| Crystal | Space group | System | Functional | Remark | Result |
|---|---|---|---|---|---|
| HgZnO2 | R-3m | (11-20) surface, 4.8 Å film | PBEsol | - | valence band maximum below the vacuum level 5.55 eV |
| CoAs2O6 | P-31m, trigonal | - | EV93 | not the ground state | net magnetic moment μ 0.33 μB/atom |
| ZrIrAs(100) | Imm2, orthorhombic | 6.2 Å thin film | mBEEF | doubtful: it includes the strain energy of another functional's geometry | surface energy per unit area 1.79 J m-2 |
| Sr2Bi2O5 | Pnma, orthorhombic | germanium incorporated on the bismuth sublattice (Ge(Bi)) (site 1 of 2), 1 of 8 replaced | HSE06 | - | computed maximum bandgap in the neighbourhood of the Fermi energy 1.347 eV; computed HOMO-LUMO gap 1.347 eV; total magnetization of the cell 1 μ_B; largest single-site spin moment (m_max) 0.121 μ_B |
| 4H-SiC | P63mc | S substituting for C (site 1 of 2), 1 in 16 | WC | doubtful: it includes the strain energy of another functional's geometry | substitution energy E_sub 2.45 eV |
| La2AuZn4Al3 | P-4m2, tetragonal | cadmium incorporated on the aluminum sublattice (Cd(Al)) (5-fold site), 1 of 12 replaced | BEEF-vdW | - | DOS within ~0.4 eV of EF 0.516 states/eV per atom |
| Ca2Pt4GaSi3 | P-4m2 | neutral Pt-on-Si antisite (5-fold site), 40-atom cell | r2SCAN | - | average outward displacement of the defect's nearest neighbors 0.205 angstrom; maximum host-atom displacement 0.400 angstrom |
| TaOCl2Br | C2/m, monoclinic | selenium incorporated on the chlorine sublattice (Se(Cl)) (2-fold site), 1 of 12 replaced | rVV10 | - | total magnetization of the cell 1 μ_B; largest single-site spin moment (m_max) 0.632 μ_B |
| Ag2In4AsPTe4 | C222, orthorhombic | - | vdW-DF-cx | - | enthalpy of formation -0.16 eV per atom |
| Al6As5N | P31m | - | r2SCAN | - | enthalpy of formation -0.69 eV per atom |
| La5AgIn4(110) | P4/mmm, tetragonal | 10.4 Å thin film | HSE06 | doubtful: it includes the strain energy of another functional's geometry | surface energy per unit area 0.76 J m-2 |
| Ta6Mo5Co | Immm | - | MACE-MPA-0 (machine-learned potential) | - | lowest optical phonon frequency at Γ (imaginary shown as negative) 101.5 cm-1 |
| Ga4PAsSb2 | Pmm2, orthorhombic | neutral arsenic-on-gallium antisite defect (As(Ga)) (next to 2 P and 2 Sb), 32-atom cell, μi = μi(pure element) | PET-OMat-S (machine-learned potential) | - | E_form 1.31 eV |
| Yb2GdIn3 | P-3m1, trigonal | - | PBEsol+SOC | 4f moments left out | net magnetic moment μ 1.17 μB/atom |
| BaCu2InSe3S | Cm, monoclinic | - | r2SCAN | - | computed E_gap 0.00 eV |
| BaSrS2O8 | P-3m1 | - | r2SCAN+D4 | - | computed maximum bandgap in the neighbourhood of the Fermi energy 5.651 eV; computed HOMO-LUMO gap 5.651 eV |
| magnesium orthosilicate | P-3m1, trigonal | hydrogen incorporated on the oxygen sublattice (H(O)) (site 1 of 2), 1 of 24 replaced | optB86b-vdW | - | total magnetization of the cell 1 μ_B; largest single-site spin moment (m_max) 0.274 μ_B |
| Ir2Si | Pnma | Bi substituting for Ir (site 1 of 2), 1 in 16 | r2SCAN+SOC | doubtful: it includes the strain energy of another functional's geometry | substitution energy E_sub 4.08 eV |
| Pb2Mg2As2O8ClF | C2 | - | HSE03 | - | computed E_gap 4.23 eV |
| Mg2Nb2O7(010) | C2/m, monoclinic | 8.7 Å thin film | optPBE-vdW | - | electron affinity 3.41 eV |
| Ba2Mg2ScBi4(001) | C2/m, monoclinic | 7.2 Å thin film | PBEsol | doubtful | DOS within ~0.2 eV of EF 0.517 states/eV per atom |
| GaAl4N5 | Immm | (001) surface, 14.4 Å film | r2SCAN | - | valence band maximum below the vacuum level 4.74 eV |
| TaMo | C2/m | (010) surface, 9.0 Å film | PBEsol | - | DOS within ~0.2 eV of EF 0.856 states/eV per atom |
| La8Bi4SbTe3 | R-3m, rhombohedral | neutral missing tellurium atom (v(Te)), 32-atom host supercell | PBEsol | - | DOS within ~0.4 eV of EF 0.519 states/eV per atom |